crystal, space group, system, method, result
CdAu₂GeS₃Te, Cm, -, r2SCAN meta-GGA, enthalpy of formation -0.2 eV/atom
Zr₂WNbS₈, P3m1, P = 1.5 GPa, r²SCAN+D3(BJ)-ATM, mean density of states in a window of roughly ±0.4 eV centred on EF 0.318 states/eV per atom